Within PBEsol, Ca3Li3SbPAs [No. 174] is found to have a formation energy of -1.01 eV/atom.

HfZr2NbO8 [No. 25] was studied in MACE-MPA-0 (machine-learned potential), where its volume equals 11.4 Å³/atom.

Within PET-MAD-S 1.6 (machine-learned potential), Ca2Si3C [No. 155] (uniaxially strained by +1.2% along [1-100]) is found to have a volume of 17.8 Å³/atom.

Within PBE, SnSiO4 [Cmmm] (-4.5% biaxial strain in the (100) plane) (remark: without LO-TO splitting) is found to have a highest zone-center phonon frequency of 908 cm-1.

Within PBEsol, IrCu5 [R-3m] is found to have a density of states within about 0.2 eV of the Fermi level of 0.626 states/eV per atom.

Within r²SCAN, titanium orthosilicate [No. 216] is found to have a volume of 20.7 Å³/atom.

Within PET-OMAD-S (machine-learned potential), PbSi7C8 [No. 160] is found to have an elastic constant C44 of 112.3 GPa, a Poisson's ratio (Hill average) of 0.206, a longitudinal speed of sound in a polycrystal of 9.088 km/s, a transverse speed of sound in a polycrystal of 5.528 km/s and an elastic Debye temperature of 812.6 K.

Within SevenNet-0 (machine-learned potential), SrMg2CO [No. 156] ((10-10) plane strained biaxially by -2.4%) is found to have a volume of 15.5 Å³/atom.

HfTaSe4 [No. 10] ((100) plane strained biaxially by -1.2%) was studied in PBE+D3(BJ), where its lattice constant a equals 6.122 Å, its lattice constant b equals 3.520 Å, its lattice constant c equals 6.121 Å, its density equals 8.502 g/cm³, its mean distance to the nearest neighbour equals 2.606 Å and its shortest distance from Se to its first shell of neighbours equals 2.597 Å.

Within PBEsol, LiScNi2O4 [No. 123] is found to have a density of states within about 0.4 eV of the Fermi level of 0.440 states/eV per atom.

Within MACE-MPA-0 (machine-learned potential), Li2RhGa [No. 216] is found to have a lowest optical phonon at the zone centre (negative if imaginary) of 166.1 cm⁻¹.

In2PI [P3m1] (at 4.5 GPa) was studied in PBE+D3(BJ), where its change in volume equals -11.45 %.